Computed values

| Crystal | Symmetry | System | Theory | Remark | Result | expt. |
|---|---|---|---|---|---|---|
| TaW6Ti | P4/mmm, #123 | - | DFT (r2SCAN) | - | bulk modulus 275 GPa | - |
| Pb2Zn3S2Se3 | Imm2, #44 | - | hybrid DFT (HSE06) | - | formation energy -0.64 eV per atom | - |
| SrPtBr6 | R-3, #148 | - | AM05 | - | computed band gap 1.13 eV | - |
| YCo5 | P6/mmm, #191 | +0.75% shear strain between [11-20] and [1-100] | DFT (PBEsol) | - | net magnetic moment 1.14 μB per atom | unstrained YCo5 (CaCu5 type, P6/mmm): saturation moment per atom 1.39 μB (4.2 K) |
| ordered Sn0.375Ge0.625 | P-43m, #215 | - | DFT-LDA | - | lowest optical phonon at the zone centre (negative if imaginary) 57.00 cm⁻¹ | - |
| Co5Fe3 | Pmmm, #47 | - | PET-OMat-S (machine-learned potential) | - | bulk modulus 173 GPa | - |
| MnTiF6 | Fm-3m, #225 | - | TASK | - | computed band gap 2.24 eV | - |
| In3Bi3Te5Se | Cm | - | DFT (PBEsol) | - | formation energy -0.21 eV per atom | - |
| MgY2Ag | Fm-3m | - | AM05 | doubtful: it includes the strain energy of another functional's geometry | formation energy -0.15 eV per atom | - |
| ordered CaHf0.25Zr0.75S3 | Pm, #6 | - | hybrid DFT (HSE06) | - | formation energy -1.92 eV per atom | - |
| Mo2ZnC | R-3m, #166 | - | rev-vdW-DF2 | - | density of states within about 0.2 eV of the Fermi level 0.765 states/eV per atom; mean Fermi velocity 3.550 10⁵ m/s | - |
| VSn2S6 | C2/m, #12 | - | rVV10 | - | bulk modulus 38 GPa | - |
| Nb5TiC3N3 | P3m1 | - | PET-OMat-S (machine-learned potential) | - | lowest optical phonon at the zone centre (negative if imaginary) 59.22 cm⁻¹ | - |
| Fe2Ni7 | P-62m, #189 | - | r2SCAN-L | - | net magnetic moment 1.10 μB per atom | - |
| ordered Al0.5Ga1.5O3 | R3, #146 | +3% biaxial strain in the (0001) plane, other dimensions held | DFT-LDA | - | hole mass (harmonic mean over directions) 1.590 m_e | - |
| FeB-type TiSi | Pnma, #62 | +2.25% shear strain between [001] and [010] | WC | - | density of states within about 0.2 eV of the Fermi level 0.313 states/eV per atom | - |
| KAgO2 | Pmmm, #47 | - | hybrid DFT (HSE06) | - | volume 16.1 Å³ per atom | - |
| HfSn3S4Te4 | C2, #5 | - | DFT (PBEsol) | - | mean distance from the Hf site to its 4 nearest neighbours 2.498 Å | - |
| SnGe5S3Te3 | Cm, #8 | - | DFT (PBEsol) | - | volume 24.0 Å³ per atom | - |
| SrSn3Ti4O12 | Amm2 | -1.5% uniaxial strain along [010] | DFT (PBEsol) | - | energy relative to the unstrained cell 1.083 meV/atom; uniaxial stress, positive in tension -1.838 GPa | - |
| HfNiSi3 | Cmmm, #65 | - | hybrid DFT (HSE06) | - | density of states within about 0.2 eV of the Fermi level 0.148 states/eV per atom | - |
| Ga2BN3 | Imm2, #44 | at 7.5 GPa | MACE-MPA-0 (machine-learned potential) | - | volume 9.1 Å³ per atom | - |
| SrPb4Se4S | Immm, #71 | - | DFT (PBEsol) | doubtful | mean electron effective mass 0.19 electron masses | - |
| GeBi4Se7 | P-3m1, #164 | - | AM05 | doubtful: it includes the strain energy of another functional's geometry | formation energy -0.35 eV per atom | - |